Computed values

| crystal | space group | system | method | remark | result |
|---|---|---|---|---|---|
| HfVO4 | Cmmm | - | PBEsol | - | N(E) within ~0.4 eV of E$_F$ 0.446 states/eV per atom; degree of spin polarisation around E$_F$ 98.29 %; max. atomic spin moment m$_s$ 1.029 μB |
| ordered Si$_{0.5}$Ge$_{0.5}$(001) slab | Pmma | 16.8 Å thick hydrogen-passivated film | HSE06@PBE | - | calculated smallest direct gap 1.424 eV |
| InAlAsBi | Pm | neutral antisite In on the Al sublattice (InAl) (site 1 of 2), 32-atom cell, μ$_i$ = μ$_i$(pure element) | PBE | - | E$_{form}$ 0.13 eV |
| Pd$_5$InAs | P4/mmm | neutral antisite Pd on the As sublattice (PdAs), 28-atom simulation cell | PBEsol | doubtful | N(E) within ~0.4 eV of E$_F$ 0.466 states/eV per atom |
| Ba$_2$SnPbTi$_4$O$_{12}$ | Amm2 | - | rSCAN | - | directional harmonic mean hole mass ⟨1/m$_h$*⟩⁻¹ 1.440 m0 |
| Cs$_3$Mg$_3$BrCl$_8$ | Cm | - | r2SCAN | - | directional harmonic mean hole mass ⟨1/m$_h$*⟩⁻¹ 1.653 m0; ΔE$_{mix}$ vs. R-3m CsMgCl$_3$ and R-3m CsMgBr$_3$ 2.265 meV per atom |
| Si$_8$GeC$_5$Sn$_2$ | P3m1 | - | PBE | - | D$_{calc}$ 4.018 g/cm3; mean distance to the closest neighbouring atom 2.037 Å; unit-cell edge length a 3.131 Å; unit-cell edge length c 28.96 Å; mean nearest-neighbour (NN) distance of germanium for a coordination number of 4 2.095 Å; mean nearest-neighbour (NN) distance of carbon for a coordination number of 4 1.946 Å |
| L12 Ni$_3$Fe(111) slab | - | t$_{film}$ = 6.1 Å | PBE | - | surface energy γ 2.02 J/m^2 |